| Formula | Space group | System | Functional | Cell volume per atom [Å3/atom] |
|---|---|---|---|---|
| AgLi2IrH6 | P-3m1 | (0001) in-plane biaxial strain of -0.5% | AM05 | 10.4 |